Computed values

Al1 As4 Ga1 In2 (space group P-4m2) / PET-OMAD-S (machine-learned potential) / bulk modulus 59 GPa
Al2 La1 Mg1 (space group P4/mmm) / HSE06 / bulk modulus 56 GPa
Cl5 Cu1 Fr2 (space group P4/mmm) / PBEsol / bulk modulus 12 GPa
Ag1 Ca1 Ga1 S1 Se2 (space group P1) / PET-OMat-S (machine-learned potential) / bulk modulus 45 GPa
SrMgYWO6 (space group Cm) / MACE-MPA-0 (machine-learned potential) / bulk modulus 128 GPa
Al2 As1 Bi5 In4 (space group P3m1) / PBEsol / bulk modulus 40 GPa
YRu2SiP (space group I4mm) / MACE-MPA-0 (machine-learned potential) / bulk modulus 139 GPa
As1 Cu1 O1 Si1 (space group R3m) / SevenNet-0 (machine-learned potential) / bulk modulus 68 GPa